Simulation summary

atomic H adsorbed on bare 4H-SiC(11-20) (surface coverage 0.93 /nm²) was studied in r²SCAN+rVV10, where its shortest H-C bond length between adsorbate and surface equals 1.10 Å.